Simulation summary

1. Mg8Bi (I4/mmm), (100) surface, 14.6 Å film: MS-PBEl work function 3.38 eV
2. Ni2AuSn4 (R-3m), (11-20) slab, 8.4 Å film: r2SCAN average nearest-neighbor distance ⟨dNN⟩ 2.582 Å, extent of the slab's atomic coordinates along the surface normal 6.735 Å, smallest interatomic separation 2.500 Å
3. TaNb3B4 (Pm-3m): PET-OMat-S (machine-learned potential) bulk modulus K 228 GPa
4. TiAu2 (I4/mmm), Sr substituting for Ti, 1 in 9: PBEsol electronic density of states near the Fermi level (within about 0.4 eV) 0.639 states/eV per atom, spin polarization ratio near the Fermi energy 16.20 %, net spin magnetic moment per cell 1.783 μB, maximum local spin moment 0.270 μB
5. CaYSe2F (P4/nmm), (100) surface, 7.9 Å film: PBEsol surface energy per unit area 0.64 J m-2
6. Sc5AsSe5 (C2/m): r2SCAN formation energy per atom -1.92 eV per atom
7. Zr2Ni12Si7 (P-3): OFR2 electronic density of states near the Fermi level (within about 0.4 eV) 0.532 states/eV per atom
8. ZrAgZn2 (P4/mmm), Na at the Zr position (Na_Zr), 1 in 8: mBEEF (remark: doubtful: the average over energy may be far from the value at the Fermi level itself, and can even change the other way) electronic density of states near the Fermi level (within about 0.4 eV) 0.497 states/eV per atom
9. Nb3Mo5CN7 (Pm): r2SCAN electronic density of states near the Fermi level (within about 0.4 eV) 0.288 states/eV per atom
10. ScIrCoIn (F-43m), (1 1 0) slab, 6.7 Å film: HSE06 (remark: doubtful: it includes the strain energy of another functional's geometry) surface energy per unit area 1.90 J m-2
11. LiGaSi2O6 clinopyroxene (C2/c), Sb at the Si position (Sb_Si), 1 in 8: HSE06 computed width of the largest electronic gap close to EF 2.253 eV, computed E_gap (HOMO-LUMO) 1.800 eV, net spin magnetic moment per cell 1 μB, maximum local spin moment 0.236 μB
12. MnSe2O5 (C2/c): HISS net magnetization 0.62 Bohr magnetons per atom
13. SnGe11 (P1), Al at the Ge position (Al_Ge) (site 9 of 11), 1 in 33: PBEsol electronic density of states near the Fermi level (within about 0.4 eV) 0.128 states/eV per atom
14. MoCoGa (I4mm), (110) surface, 13.7 Å film: PBEsol net magnetization 0.00 Bohr magnetons per atom
15. Ga4AlAs5 (Imm2), (1 0 0) slab, 6.0 Å film: optB88-vdW CBM depth below vacuum 4.77 eV
16. Sc2Cu2Sn (P4/mbm), (1 0 0) slab, 10.6 Å film: PET-MAD-S 1.6 (machine-learned potential) surface energy per unit area 1.56 J m-2
17. InTe-I, Hf at the In position (Hf_In) (10-fold site), 1 in 16: PBEsol computed E_gap (HOMO-LUMO) 0.000 eV
18. MnCoPdAu6 (Cm): r2SCAN volume per atom 16.4 Å3/atom
19. In3GaTe2Se2 (P3m1), neutral Se vacancy (site 1 of 4), 48-atom cell, from the pure elements: LDA (remark: doubtful: it includes the strain energy of another functional's geometry) ΔEf 2.82 eV
20. Mo2Ir5Pt (Amm2): revTPSS (remark: doubtful: it includes the strain energy of another functional's geometry) formation energy per atom -0.29 eV per atom
21. Cd2Zn3S2Se3 (R3m): PBEsol hole effective mass mh* harmonically averaged over directions 0.295 m0, Voigt–Reuss–Hill shear modulus 23.05 GPa, modulus of elasticity (Hill average) 61.56 GPa, elastic constant C11 96.52 GPa, elastic constant C12 44.69 GPa
22. RhPd5 (Cmmm), (0 1 0) slab, 5.8 Å film: PBEsol electronic density of states near the Fermi level (within about 0.2 eV) 2.191 states/eV per atom
23. SnZrNb2S8 (P3m1), neutral Nb vacancy (V_Nb) (site 1 of 2), 48-atom cell: rVV10 electronic density of states near the Fermi level (within about 0.4 eV) 0.304 states/eV per atom
24. Ag2CdSiTe4 (I-42m): MACE-MPA-0+D3(BJ) (machine-learned potential) (remark: without LO-TO splitting) highest phonon wavenumber at q = 0 (without LO–TO splitting) 326 cm^-1